Calculated properties

Si-O bond-breaking step in wet etching of low-k SiCOH (modeled by the Si(CH₃)₂F-OSiH₃ cluster) by aqueous HF₂⁻, with 3 extra explicit water molecules and 1 M etchant, via an associative route | ωB97M-V/SMD//B3LYP-D4 (remark: this method missed its lab check) | Gibbs free energy of the reactant complex relative to the separated reactants at 25 °C 33.1 kJ mol⁻¹ | Gibbs free energy of the first transition state (Si-F bond formation) relative to the separated reactants at 25 °C 50.8 kJ mol⁻¹ | Gibbs free energy change for forming the intermediate adduct from the separated reactants at 25 °C 44.8 kJ mol⁻¹ | G(TS2) − G(separated reactants) for Si–O bond breaking with H transfer at 25 °C 59.3 kJ mol⁻¹ | G(product complex) − G(separated reactants) at 25 °C 32.0 kJ mol⁻¹